Q: What does DFT (PBEsol) give for a single Ag adatom on Ti(0001) (remark: the program warned about an electronic state)?
A: The minimum adatom–Ti distance at the TS of the lowest-barrier hop is 2.69 Å, the adatom height at the transition state of the easiest hop, relative to the clean surface's outermost atom is 2.05 Å and the Hirshfeld spin moment (absolute value) of the diffusing adatom at the top of the lowest hopping barrier is 0.02 μ_B.